First-principles data

NaCl-type RbI; r²SCAN; ρ 3.48 g/cm³; E_compound − E_competing phases -284 meV per atom; cohesive energy per atom 2.73 eV per atom [measured: density 3.55 g/cm³ (cubic, 298 K), cohesive energy 123.6 kcal/mol]
orthorhombic TiBr₂F (Immm, No. 71); r2SCAN+U+rVV10; ρ 4.06 g/cm³; E_compound − E_competing phases -43 meV per atom
orthorhombic VOBr₂ (Imm2, No. 44); r2SCAN+U; ρ 4.19 g/cm³; E_compound − E_competing phases -30 meV per atom
monoclinic Co₂Ga₅Ge (C2/m, No. 12); r²SCAN; ρ 7.27 g/cm³; E_compound − E_competing phases 72 meV per atom; cohesive energy per atom 3.53 eV per atom; N(E_F) 0.51 per eV per atom